Within rev-vdW-DF2, the band of the bend of OH bonded to Si (mixed with the Si-O stretch of OH bonded to Si; motion of the slab's own bonds; the lower in wavenumber of 2 such; one mode per cell) at the reacting site before the step O-SiMe3* + MoO2Cl2 → O-MoO2Cl* + SiMe3Cl (earlier: SiMe3(NMe2) binds at O-H and loses NMe2 as HNMe2) on Q³ α-cristobalite SiO<sub>2</sub>(101) surface (4.9 SiOH nm⁻²) (computational cell 1.6 nm² in area) (remark: not checked against measurements) is found to have an IR band intensity per simulation cell (electric field along the surface normal) of 0.5 km/mol.